r2SCAN predicts that the (114) surface of Pt5Si2 [I4/mcm] has a specific surface energy of 1.66 J m⁻². r2SCAN+rVV10 gives the (210) surface of CsPaO3 [Cmmm] a specific surface energy of 0.79 J m⁻². PBE predicts that the (100) rock-salt zirconium monosulfide surface has a specific surface energy of 0.18 J m⁻². r2SCAN+rVV10 predicts that the (111) InNi4Y surface [No. 216] (spin polarization neglected) has a specific surface energy of 2.05 J m⁻². r2SCAN+rVV10 predicts that the (151) In2NaCl3 surface [No. 65] has a specific surface energy of 0.22 J m⁻². r2SCAN+rVV10 gives the (111) half-Heusler titanium nickel stannide surface (spin polarization neglected) a specific surface energy of 2.08 J m⁻². r2SCAN+rVV10 gives the (011) TlCsF2 surface [No. 59] a specific surface energy of 0.22 J m⁻². PBE predicts that the (110) cubic antiperovskite AuCa3N surface has a specific surface energy of 0.70 J m⁻². r2SCAN predicts that the (10-12) CdCaSi surface [No. 194] (remark: perhaps lowered by a distortion) has a specific surface energy of 0.81 J m⁻². r2SCAN+rVV10 predicts that the (110) full-Heusler PbPd2Y surface has a specific surface energy of 1.22 J m⁻². r2SCAN+rVV10 predicts that the (001) YbCs2I4 surface [No. 139] has a specific surface energy of 0.12 J m⁻². r2SCAN+rVV10 gives the (01-12) PaAcO4 surface [No. 166] a specific surface energy of 0.94 J m⁻². r2SCAN+rVV10 gives the (10-2) TaNa3Cl2F6 surface [No. 4] (remark: perhaps lowered by a distortion) a specific surface energy of 0.27 J m⁻². r2SCAN predicts that the (100) surface of RhInSn [I4/mmm] has a specific surface energy of 0.96 J m⁻². r2SCAN+rVV10 predicts that the (0001) surface of LuSI [R-3m] has a specific surface energy of 0.10 J m⁻². r2SCAN+rVV10 gives the (100) NaCl-type cerium(III) nitride surface a specific surface energy of 1.15 J m⁻². r2SCAN+rVV10 predicts that the (110) CuLiO2 surface [No. 67] has a specific surface energy of 0.46 J m⁻². r2SCAN gives the (11-22) surface of Ca2Si [P63/mmc] a specific surface energy of 0.83 J m⁻². r2SCAN+rVV10 predicts that the (10-10) K3Nb3O12B2 surface [No. 157] has a specific surface energy of 1.17 J m⁻². r2SCAN+rVV10 predicts that the (01-12) Pd3CsTe2 surface [No. 164] has a specific surface energy of 0.55 J m⁻². r2SCAN gives the (211) Pd2LaSi surface [No. 62] a specific surface energy of 1.08 J m⁻². PBE predicts that the (001) ZrLaAs surface [No. 129] has a specific surface energy of 0.58 J m⁻². r2SCAN gives the (100) facet of ThNF (thorium nitride fluoride) [No. 62] a specific surface energy of 0.99 J m⁻². r2SCAN gives the (112) Ga3NiBa surface [No. 107] (spin polarization neglected) a specific surface energy of 0.73 J m⁻².